Calculated properties

formula & space group & case & theory & remark & result & expt. \\
\hline
γ-CsI3Pb (010) surface & - & 9.5 Å film & HSE12 & doubtful: it includes the strain energy of another functional's geometry & γ_surf 0.12 J/m2 & - \\
AlAs5Ga4InP & Cm & - & GFN1-xTB (tight binding) & - & mean atomic volume 23.6 Å^3/atom & - \\
Mg3ZnO4 & C2/c & Na substituting for Mg (site 2 of 2), 1 in 12 & r²SCAN+D3(BJ)-ATM & doubtful: the moment doesn't fit the electron count, so bands are partly filled on this k-mesh & calculated widest DOS gap near the Fermi level EF 3.863 eV; calculated energy separation between the highest filled and lowest empty states 0.000 eV & - \\
Ti2NbSn & Ama2 & (110) surface, 10.7 Å film & r2SCAN & - & mean nearest-neighbour (NN) spacing 2.682 Å; film thickness (nucleus to nucleus) 9.198 Å; min. internuclear distance 2.555 Å & - \\
CuTiZr2 (110) surface & P4/mmm & 4.3 Å film & HSE06 & - & electronic DOS in a window of about ±0.2 eV centered on the Fermi energy 0.713 states/eV per atom & - \\
PtS7TeV3 & R3m & - & LAK & doubtful: it includes the strain energy of another functional's geometry & formation energy from the elements -0.76 eV atom⁻¹ & - \\
Ca2Pt4SnZn3 & P-4m2 & neutral Zn vacancy (8-fold site), 30-atom cell, from the pure elements & PET-MAD-S 1.6 (machine-learned potential) & - & energy of formation 1.30 eV & - \\
pyrochlore Ca2O7Ta2 & - & Si substitutional on O (next to 4 Ca), 1 in 28 & PBEsol & doubtful: two programs disagree under PBEsol & maximum local spin moment 0.833 Bohr magnetons & - \\
Ru (10-11) surface & - & 4.1 Å film & HSEsol & - & calculated E_gap 0.00 eV & bulk Ru (hexagonal, P63/mmc): band gap = 0 eV (a metal, no gap) \\
Ba4I2PbSe & P2/m & Cl substitutional on I (site 1 of 2), 1 in 8 & HSE06 & - & calculated widest DOS gap near the Fermi level EF 0.255 eV; calculated energy separation between the highest filled and lowest empty states 0.255 eV & - \\
CoGe & Pnma & (001) surface, 12.1 Å film & MGGAC & - & work function 4.79 eV & - \\
BaPdZn2 (11-20) surface & R3m & 4.4 Å film & HSE06 & - & work function 2.35 eV & - \\
IrNiTaZn & I-4m2 & - & PET-OMat-S (machine-learned potential) & - & formation energy from the elements -0.42 eV atom⁻¹ & - \\
Cd2Te7Zn5 & R3m & neutral Cd vacancy (site 1 of 2), 42-atom cell, from the pure elements & r²SCAN+SOC & doubtful: it includes the strain energy of another functional's geometry & energy of formation 2.20 eV & - \\
Se4TeZr & C2/m & - & rVV10 & - & electron effective mass m* 0.11 m_e & - \\
LiO2Sb & P4/nmm & - & PBEsol & - & electron effective mass m* 0.22 m_e & - \\
C2N2TaZr3 & R-3m & - & HSE06 & - & calculated E_gap 0.00 eV & - \\
Au3Bi2Sb & Cmcm & - & HSE06 & doubtful: it includes the strain energy of another functional's geometry & formation energy from the elements -0.02 eV atom⁻¹ & - \\
Sr2AuCu & P21/m & - & r2SCAN & - & electronic DOS in a window of about ±0.2 eV centered on the Fermi energy 0.535 states/eV per atom & - \\
CoNb2Si2 & Immm & - & LDA & - & electronic DOS in a window of about ±0.4 eV centered on the Fermi energy 0.606 states/eV per atom & - \\
IrRhW2 & P4/mmm & - & PET-OMat-S (machine-learned potential) & - & c44 198.2 GPa; Poisson's ratio (Hill) 0.274; polycrystalline longitudinal sound velocity 5.360 km s⁻¹; polycrystalline transverse sound velocity 2.992 km s⁻¹; θD from elastic constants 401.5 K & - \\
Ta8Zn (100) surface & I4/mmm & 9.6 Å film & r2SCAN & - & electronic DOS in a window of about ±0.2 eV centered on the Fermi energy 0.721 states/eV per atom & - \\
Ag8Ge & - & (100) thin film, about 9 Å thick, with Zn for the outermost Ag & PBEsol & - & electronic DOS in a window of about ±0.2 eV centered on the Fermi energy 0.263 states/eV per atom & - \\
BrEuH (100) surface & P4/nmm & 6.1 Å film & HSE06 & - & maximum local spin moment 6.732 Bohr magnetons & - \\